[r2SCAN+rVV10] Pt2S3Se [Pm]: mean Pt-site bond distance (CN = 6) = 2.421 Å
[HISS] RuRh3 [Pm-3m]: lowest ω_opt(Γ) (< 0 if imaginary) = 184.1 cm^-1
[rev-vdW-DF2] Sn2GeSi9 [P3m1]: DOS near EF (about ±0.4 eV) = 0.132 states/eV per atom
[HSEsol] Pd2YAl [P4/mmm] (remark: without LO-TO splitting): highest-frequency Γ mode without LO–TO splitting = 259 cm^-1
[MACE-MPA-0 (machine-learned potential)] TlAgSTe [I2_12_12_1] (remark: without LO-TO splitting): highest-frequency Γ mode without LO–TO splitting = 214 cm^-1
[HSE06+D3(BJ)] InS (indium(II) sulfide) [C2/m]: calculated band-gap energy = 1.49 eV [measured: InS (orthorhombic, Pnnm): band gap = 2.07 eV (4.2 K)]
[r2SCAN+SOC] In2GaAlN4 [R3m]: mean atomic volume = 13.2 Å³ per atom
[HSE06] BaMg3 [P63/mmc] (remark: doubtful: it includes the strain energy of another functional's geometry): enthalpy of formation = 0.00 eV per atom
[vdW-DF-C09] SrPb2Bi [P4/mmm], +1.6% biaxial strain in the (110) plane: average electron speed at the Fermi level = 6.398 10⁵ m/s, strain energy Es = 4.201 meV atom⁻¹, average in-plane stress (σxx + σyy)/2 (tensile > 0) = 1.311 GPa
[HSE06] GaRhRuHf [F-43m]: mean atomic volume = 15.1 Å³ per atom
[HSE06] La2SrS2H4 [I4/mmm]: D_calc = 4.582 g/cm³, average nearest-neighbour interatomic distance = 2.598 Å, lattice parameter along the a axis = 4.050 Å, unit-cell edge length c = 19.16 Å, mean La-site bond distance (CN = 4) = 2.540 Å
[AFQMC] Cs2MgH4 [I4/mmm]: E_coh per atom = 2.128 eV per atom
[PBEsol] AlCa2F8 [C2/m] (remark: without LO-TO splitting): highest-frequency Γ mode without LO–TO splitting = 605 cm^-1
[PBEsol] Al2GaBN4 [Pm]: G_VRH = 126.4 GPa, E_Hill = 318.6 GPa, VRH Poisson's ratio = 0.261, empirical-model Hv = 19.08 GPa, isotropic aggregate VP = 9.651 km/s
[MACE-MPA-0+D3(BJ) (machine-learned potential)] NbRbS2 [P-6m2]: G_VRH = 47.56 GPa, E_Hill = 121.5 GPa, single-crystal elastic constant C11 = 167.3 GPa, single-crystal elastic constant C12 = 74.02 GPa, single-crystal elastic constant C13 = 41.74 GPa, single-crystal elastic constant C33 = 169.1 GPa
[HISS+SOC] ZnBeGe2N4 [I-4], at 4.5 GPa: calculated minimum direct energy gap = 4.866 eV
[PET-MAD-S 1.6 (machine-learned potential)] AlB2-type hafnium diboride [P6/mmm]: lowest ω_opt(Γ) (< 0 if imaginary) = 424.3 cm^-1
[optB86b-vdW] In6Te3Se2S [P1] (remark: doubtful: it includes the strain energy of another functional's geometry): excess enthalpy over a mechanical mixture of Cm In2TeSe and Cm In2TeS = -0.172 meV atom⁻¹
[PBEsol] MgTiF6 (magnesium fluorotitanate) [Fm-3m]: lowest ω_opt(Γ) (< 0 if imaginary) = 14.86 cm^-1, orientationally averaged electronic relative permittivity εr,∞ = 2.224, mean long-wavelength refractive index = 1.492, birefringence (ne − no) = 0.000
[r²SCAN] W2CaSrO8 [I-4]: mean atomic volume = 13.8 Å³ per atom
[PET-MAD-S 1.6 (machine-learned potential)] AlInHgTe4 [I-4] (remark: without LO-TO splitting): highest-frequency Γ mode without LO–TO splitting = 311 cm^-1
[r²SCAN] CdCN2 (cadmium carbodiimide) [I-42d]: average electron effective mass = 0.78 m₀
[PET-OMAD-S (machine-learned potential)] MoHfCN [P31m]: G_VRH = 123.2 GPa, E_Hill = 319.5 GPa, single-crystal elastic constant C11 = 381.6 GPa, single-crystal elastic constant C12 = 222.2 GPa, single-crystal elastic constant C13 = 147.4 GPa, single-crystal elastic constant C33 = 571.5 GPa
[PBEsol] BaMgGa [P4/nmm]: mean atomic volume = 29.4 Å³ per atom